| compound | symmetry | system | method | remark | result |
|---|---|---|---|---|---|
| aqueous [In(C5H10NO2S)(H2O)4]²⁺ | - | pentagonal bipyramidal, singlet, ligand bound by 1 amine N, 1 carboxyl O and 1 thioether S; ligand, in any protonation state: L-methioninate | B3LYP-D4/C-PCM with no outer waters | - | highest vibrational wavenumber in the harmonic approximation 3816 1/cm |
| one W atom on free-standing graphene with a single C vacancy under 6% biaxial tensile strain | - | - | rev-vdW-DF2 on r²SCAN+rVV10 geometries | not checked against measurements; leaving the opening costs more | through-plane migration barrier across the sheet from the landing site 1.71 eV |
| substitutional F on the O site in amorphous Ga-Zn-O (Ga:Zn = 1:5) | - | charge -1, as a fluoride ion, with two electrons trapped near it, with F bonded to Zn at 1.95 Å, Zn at 2.11 Å, Zn at 2.21 Å, Zn at 2.50 Å | r²SCAN | a learned potential made the glass; the ion has left its site, so it's more like an interstitial near a neutral vacancy; in a larger cell the conduction band may take its electrons | highest harmonic vibrational frequency of the defect atoms (host fixed) 430 1/cm; q_Bader of that F -0.81 e |
| gas-phase reaction Al(CF3)Cl2 → Al(CF3)Cl + Cl | - | - | a collision-limit estimate on PBE0-D3(BJ) | not checked against measurements | upper bound on log10(k∞/s⁻¹) at 200 °C -35.3; upper bound on log10(k∞/s⁻¹) at 300 °C -26.2; upper bound on log10(k∞/s⁻¹) at 400 °C -19.8 |
| bare W(110) surface | - | reaction [C2H3O2]* + AlMe2(OiPr) → Me* + [C2H3O2]AlMe(OiPr)* (AlMe2(OiPr) = isopropoxodimethylaluminium) at a full inhibitor layer of acetic acid (bound by AcOH → C2H3O2* + ½ H2; 7.4 per nm²), less one molecule per cell,, 1.48 nm² cell | r²SCAN+rVV10 | - | net Bader charge of the reacting W atom at the TS 0.10 e; net Bader charge of the reacting O atom at the TS -1.34 e; net Bader charge of the reacting Al atom at the TS 2.52 e; net Bader charge of the reacting C atom at the TS -0.57 e |
| Si dangling bond (backed by two Si and one O) with P in place of the Si near the interface of Al2O3 on Si(001) | - | 0.6 Å into the Si from interface 1, the upper (001) face of Si against Al2O3 | r²SCAN | one site in one model; the defect moves or rebonds away from this site; the same calculation in HSE06 missed its lab check | ε(-1/-2) − E_VBM, Si 0.43 eV |
| pristine Co(0001) | - | Cl atom (bonded to Hf, and to Co of the surface; one of 2 alike) of intact adsorbed HfCl4, coverage 1.19 per nm² | RPBE ΔSCF on r²SCAN+rVV10 geometries | not checked against measurements | Cl 2p3/2 binding energy shift relative to Cl bonded to Hf in gas-phase HfCl₄ (work function of the adsorbate-free surface added) -2.67 eV |
| Al1 Ni1 | Pm3̄m | surface step with line direction [001] on the (110) plane, unreconstructed, one layer high, from the vicinal (430) surface with terraces 14.2 Å wide, lowest-energy edge termination in PBEsol at midway chemical potentials, whose least coordinated atom is Al with 8 neighbours, with 0.5 more Al atoms per period than the crystal and its terraces would have, for the Al atom with 11 neighbours within 2.98 Å | PBEsol | - | displacement u_⊥ from the bulk lattice site (normal to the vicinal plane, positive outwards) 0.14 Å; mean bond-length relaxation (d − d_bulk)/d_bulk 1.3 % |
| amorphous SiO2 with one OH group to six Si (modelled as Si36O75H6) | - | reaction Si-OH + NH3 → Si-NH2 + H2O of one molecule with one Si-OH bond, at one 1.61 Å bond picked as typical, with the attacked Si bonded to 4 O, and the leaving O to 1 H and 1 Si at an angle of 123° to the bond | PBE0-D3(BJ) on r²SCAN+rVV10 geometries | barely checked against measurements; the glass is a bond-switching model; probably about 0.2 eV too low, to judge by coupled cluster on molecules | transition state energy E_TS (referenced to the free gas and pristine glass) 1.21 eV; transition-state energy above the molecule's lowest state beside the bond 1.73 eV |
| thermal ALD of NiSi₂ on its own Si-terminated (111) facet with Ni(iPr2DAD)2 in the first half-cycle and Si₃H₈ in the second | - | doses: 10 Pa for 2 s then 100 Pa for 10 s, with 5 s purges, iPr-dad: 1,4-diisopropyl-1,4-diazabutadiene | a mean-field microkinetic model on r²SCAN+rVV10//rev-vdW-DF2 (worse than guessing on published processes) | this model missed its lab check; growth from the precursor alone may be false; the model has no sink for the precursor's carbon, so any that stays limits growth; no growth of NiSi2, with solid Si3N4 favoured; that may be false, as this functional puts deposition too far uphill | net growth per cycle (GPC) of Ni at 200 °C 0.00 atoms/nm²; net growth per cycle (GPC) of Si at 200 °C 0.00 atoms/nm² |
| As1 Ga1 | - | Sn interstitial migration, path: the lowest for long-range travel, charge +2 | PBEsol | - | migration energy ΔE_m 1.08 eV |
| Sb_In point defect in suspended monolayer InSe | - | - | HSE06 | such sites, shapes and spins missed their lab check | total spin magnetisation (q = 0) 0.0 μ_B; d_min(Sb–Se) in charge state 0 2.60 Å; Bader partial charge on the Sb atom, cell charge 0 0.58 e; total spin magnetisation (q = -1) 1 μ_B; d_min(Sb–Se) in charge state -1 2.62 Å; Bader partial charge on the Sb atom, cell charge -1 0.28 e |
| gaseous (hexafluoroacetylacetonato)(vinyltrimethylsilane)copper (Cu(hfac)(vtms)) | - | Cu atom (bonded to 2 O and 2 C), isolated molecule | r²SCAN on r²SCAN+rVV10 geometries | - | net Bader charge of the copper atom in the ground state 0.79 e; final-state Bader charge of Cu, including the core-hole charge 1.27 e |
| α-cristobalite SiO2(101) with 4.9 single silanols per nm² | - | reaction O-AlMe(OiPr)* + H → O-AlMe* + iPrOH (ligand's removal by a hydrogen atom; following O-H* + AlMe2(OiPr) → O-AlMe(OiPr)* + CH4; the grafted Al is bonded to one O and one OH of the surface), 1.63 nm² cell | r²SCAN+rVV10 | - | ZPE contribution to the surface reaction barrier E_a, referenced to the adsorbed reactant 0.18 eV; ZPE(TS) − ZPE(separated reactants) 0.21 eV; zero-point energy correction to the adsorption energy before reaction 0.02 eV; change in zero-point energy from the separated reactants to the separated products 0.22 eV |
| amorphous In-Ga-Zn oxide (In:Ga:Zn = 5:1:6) | - | O atom (bonded to 1 In and 3 Zn; to 1 In and 2 Zn without the defect; 3.98 Å from the defect) at interstitial H (charge -1; as a hydroxyl; nearest metals Zn at 2.4 Å, Zn at 2.5 Å, In at 2.5 Å, Zn at 2.5 Å and In at 2.9 Å) | LAK on r²SCAN geometries | such values missed their lab check; a learned potential made the glass; metals trap two of the electrons, and in HSE06 such forms are almost never as stable as charge +1; includes a lasting rearrangement of the glass | ¹⁷O C_Q 4.46 MHz |
| amorphous GaZnO_x (Ga/Zn = 2/1) | - | O atom (neighbours Ga at 1.83 Å (which has 3 O), Zn at 2.10 Å (4 O), Ga at 2.11 Å (5 O), Zn at 2.11 Å (4 O); 3.21 Å from the defect) at an O vacancy (charge +1; the missing O was bonded to 3 Ga; nearest metals Ga at 1.5 Å, Ga at 2.0 Å, Ga at 2.9 Å, Zn at 3.4 Å and Ga at 3.5 Å) | r²SCAN | a learned potential made the glass; this form is never the stable one in HSE06 | s contribution to the local spin moment in the PAW sphere 0.004 electrons; p component of the local spin magnetization in the PAW sphere 0.097 electrons |
| organosilicate glass (SiCOH) with two methyl groups to three Si (modelled as Si27C18O45H54) | - | reaction Si-O + H2S → Si-SH + H-O of one molecule with one Si-O bond, at one 1.62 Å bond picked as typical, with the attacked Si bonded to 4 O, and the leaving O to 2 Si at an angle of 139° to the bond | r²SCAN+rVV10 | the glass is a bond-switching model; rough, as the saddle's unstable mode wasn't resolved | change in zero-point energy from the isolated gas molecule and empty glass to the transition state 0.05 eV |
| an isolated pair of neutral Zn and I atoms | - | lowest electronic state found, classical scattering by the repulsive part of the potential, Zn striking I at rest, by laboratory energy | scalar-relativistic r²SCAN | not checked against measurements | nuclear stopping cross section per target atom at a projectile energy of 152 eV 306 eV Å²; nuclear stopping cross section per target atom at a projectile energy of 455 eV 587 eV Å²; nuclear stopping cross section per target atom at a projectile energy of 1515 eV 1100 eV Å²; nuclear stopping cross section per target atom at a projectile energy of 4546 eV 1730 eV Å² |
| Si(100)-(2×1), with one H on each dimer atom | - | S atom (in F4S, which has no bond to the surface; bonded to 4 F) of reacted SF6 (split into F4S (with no bond to the surface) and 2 × F (on Si)), coverage 0.85 per nm² | r²SCAN on r²SCAN+rVV10 geometries | other products may be lower; less sure, as electrons probably drifted into a level that the hole pulls down; a charge-transfer final state, so the main line may lie higher | final-state Bader charge of S, including the core-hole charge 2.04 e; core-hole-induced increase in the adsorbate's Bader electron count (overestimates CT) 0.60 |
| B6 Ba1 Ni12 | R3̄m | r2SCAN structure | r²SCAN + Boltzmann transport with a constant mean free path | this method missed its lab check; a component's sign depends on the scattering that is assumed; the bands' parts of the mean Hall coefficient nearly cancel, so unequal scattering could change even its sign | initial slope dρ_H/dB of the ordinary Hall resistivity for B ∥ a at 295 K (negative if electron-like) -1.68 ×10⁻¹⁰ m³/C; normal Hall coefficient at 295 K in a weak magnetic field parallel to c (negative for n-type conduction) 0.508 ×10⁻¹⁰ m³/C; ordinary Hall coefficient R_0 in the weak-field limit at 295 K, averaged over directions (negative for electron-like carriers) -0.950 ×10⁻¹⁰ m³/C |
| hydroxylated monoclinic ZrO2(-111), with 4.5 bridging OH per nm² | - | reaction O-H* + Hf(NMe2)4 → O-Hf(NMe2)3* + HNMe2 (Hf(NMe2)4 = tetrakis(dimethylamido)hafnium) at a full inhibitor layer of butanal (bound by butanal + H* → C4H9O*; 3.0 per nm²), 1.33 nm² cell, gas at 10 Pa | transition-state theory on rev-vdW-DF2//r²SCAN+rVV10 | not checked against measurements; an unconfirmed saddle; the separated products may be too high; with estimated vibrations | common logarithm of the net per-site reaction rate in s⁻¹ at 150 °C, competition from other reactions ignored -15.1; common logarithm of the net per-site reaction rate in s⁻¹ at 250 °C, competition from other reactions ignored -13.6; common logarithm of the net per-site reaction rate in s⁻¹ at 350 °C, competition from other reactions ignored -12.6 |
| substitutional N on the O site in amorphous In-Ga-O (In:Ga = 1:1) | - | at an O site originally bonded to Ga at 1.82 Å, Ga at 2.01 Å, In at 2.16 Å, In at 2.20 Å, Fermi level at the conduction band minimum, against ½N2 and ½O2 | DD-PBE0 | a learned potential made the glass; not checked against measurements, and a related check on crystals missed; one site in one model | defect formation energy, q = +1 4.80 eV |
| gaseous Mo(PMe3)2⁻ | - | sextet, anion of: bis(trimethylphosphine)molybdenum | ωB97X-D3(BJ) | a ground state's spin is unsure; more diffuse functions might bind the anion more; the ion is at best metastable | Mo–P interatomic distance (central atom to ligand) 2.363 Å; P–Mo–P valence angle 97 ° |
| alpha-Ga2O3 | R-3c | interstitial As | DD-RSH-CAM | a lower state may be missing; the guest may have taken a host atom's site; a further charge may be stable; this method missed its lab check | most positive stable charge 5 e |